| crystal | symmetry | system | theory | result |
|---|---|---|---|---|
| KHg2MnBr8 | P-1 | - | r2SCAN+U+rVV10 | site moments (Mn) 3.99 μB |
| Rh2NiSn | I4/mmm | - | DFT (r2SCAN) | electrons per atom (filled shells, Rh 4d) 8.5; band centre from the Fermi level (filled shells, Rh 4d) -2.61 eV; electrons per atom (filled shells, Ni 3d) 8.7; band centre from the Fermi level (filled shells, Ni 3d) -2.15 eV; electrons per atom (filled shells, Sn 5s) 1.3; band centre from the Fermi level (filled shells, Sn 5s) -8.63 eV |
| V2O3F2 | P-1 | - | r2SCAN+U | formation energy -2.66 eV per atom |
| Ba2NiPtO6 | Fm-3m | - | r2SCAN+U | permittivity at 633 nm (ε1) 0.46; permittivity at 633 nm (ε2) 2.6 |
| Sr2IrCuGa4 | Amm2 | - | DFT (r2SCAN) | interband ε2 (3 eV) 9.7; interband ε2 (5 eV) 5.5 |
| CsLiMnCl6 | P312 | - | r2SCAN+U+rVV10 | formation energy -1.52 eV per atom |
| La3Rh2CuIn3 | P-62m | - | DFT (r2SCAN) | nearest neighbours (Cu–In) 2.77 Å; nearest neighbours (Rh–In) 2.94 Å; nearest neighbours (La–Rh) 3.09 Å |
| Ba2HOI | C2/m | - | hybrid DFT (HSE06) | theoretical band gap 4.13 eV |
| SrCuSn6 | P4/mmm | - | DFT (r2SCAN) | nearest neighbours (Cu–Sn) 2.84 Å; nearest neighbours (Sn–Sn) 3.08 Å; nearest neighbours (Sr–Sn) 3.65 Å |
| Ti4Pd4Au | I4/mmm | - | DFT (r2SCAN) | interband ε2 (3 eV) 20; interband ε2 (5 eV) 8.5 |
| CaAg5Ga2 | Immm | - | DFT (r2SCAN) | unscreened plasma energy of free electrons 5.61 eV; least unscreened plasma energy over polarisations 5.25 eV; lowest plasmon 7.91 eV; plasmonic quality −ε1/ε2 at 633 nm 1.4; sunlight absorbed by an opaque piece 26 %; daylight through a 10 nm film 38 % |
| CsIn3 | I-4m2 | - | DFT (r2SCAN) | bulk over shear modulus 1.59; longitudinal sound speed 2.90 km/s; transverse sound speed 1.70 km/s; mean sound speed 1.88 km/s; Debye temperature 170 K; minimum lattice thermal conductivity 0.32 W/(m K) |
| La3Ir4Ga2 | C2/m | - | DFT (r2SCAN) | electrons per atom (filled shells, La 5d) 2.1; band centre from the Fermi level (filled shells, La 5d) -2.58 eV; electrons per atom (filled shells, La 4f) 0.2; band centre from the Fermi level (filled shells, La 4f) -1.85 eV; electrons per atom (filled shells, Ir 5d) 8.0; band centre from the Fermi level (filled shells, Ir 5d) -2.49 eV |
| HgZn(AsO4)(OH) | Pnma | - | DFT (r2SCAN) | electrons per atom (filled shells, As 4s) 0.5; band centre from the valence band top (filled shells, As 4s) -8.68 eV; electrons per atom (filled shells, As 4p) 1.2; band centre from the valence band top (filled shells, As 4p) -4.70 eV; electrons per atom (filled shells, O 2p) 5.1; band centre from the valence band top (filled shells, O 2p) -2.86 eV |
| NaCu2SnF8 | Cmmm | - | r2SCAN+U | plasma frequency 0.62 eV; rms Fermi velocity 0.82 ×10⁵ m/s; resistivity times mean free path 113 ×10⁻¹⁶ Ω m²; lowest plasma frequency 0.05 eV; highest plasma frequency 1.06 eV; resistivity times mean free path along best axis 39.7 ×10⁻¹⁶ Ω m² |
| Ba2MgBiSb | Cmc21 | 121Sb Mössbauer spectrum | r2SCAN+rVV10 | isomer shift against InSb (Sb) 1.18 mm/s; quadrupole coupling (Sb) -5.48 mm/s; field gradient Vzz (Sb) 12.5 ×10²¹ V/m²; field gradient's asymmetry (Sb) 0.83 |